Computed values

trigonal Zr3Pd3BeSb2 [P3m1, no. 156]; DFT-r2SCAN; theoretical density 7.63 g/cm³; decomposition energy ΔEd (compound minus competing phases) 127 meV per atom; cohesive energy (E_coh) 4.90 eV per atom; DOS at the Fermi level 0.30 per eV per atom
cubic Mn3ScAl4O12 [Im-3, no. 204]; r2SCAN+U; atomic volume 9.1 Å³/atom
hexagonal KZnSb [P63/mmc, no. 194]; optB86b-vdW; formation energy from the elements -0.42 eV per atom
MgCuAu8 [P4/m]; DFT-r2SCAN; bulk modulus K 142 GPa